CuMg5 (C2/m) by DFT-r2SCAN → dNN(Mg–Cu) 2.67 angstrom, first-neighbor distance r(Mg–Mg) 2.99 angstrom
PdMn2Sc3Ge3 (Amm2) by DFT-r2SCAN → (ρλ)_max (worst transport axis) 174 ×10⁻¹⁶ Ω m²
GaMgBaGe2 (I-4m2) by DFT-r2SCAN → mean Bader charge on barium atoms 1.24 e, mean Bader charge on magnesium atoms 1.54 e, mean Bader charge on gallium atoms -0.19 e, mean Bader charge on germanium atoms -1.29 e
RbKS2 (P-62m) by r²SCAN+rVV10 → ab-plane effective electron mass 1.4 m_0, effective mass of electrons along the crystallographic c axis 0.24 m_0
Mg2LaCaGe2 (P-3m1) by DFT-r2SCAN → Vzz at the Ca nucleus -0.82 ×10²¹ V/m², calcium electric field gradient (EFG) asymmetry parameter 0.00, Ca NQCC (absolute value) 0.811 MHz, highest Ca NQR frequency 0.174 MHz, Vzz at the La nucleus -1.80 ×10²¹ V/m², lanthanum electric field gradient (EFG) asymmetry parameter 0.00
Zn5Rh6Ca (Immm) by DFT-r2SCAN → unscreened free-electron (Drude) plasma energy 5.00 eV, lowest principal unscreened plasma frequency 4.76 eV, lowest plasmon frequency 12.56 eV, plasmonic quality factor −ε1/ε2 at 633 nm 0.15, solar absorptance at zero transmittance 37 %, T_vis of a 10 nm film 31 %
La3Ir3Ga (Cmcm) by DFT-r2SCAN → average volume per atom 22.8 Å^3/atom
Al3AgTl2F12 (R-3m) by DFT-r2SCAN → average volume per atom 13.9 Å^3/atom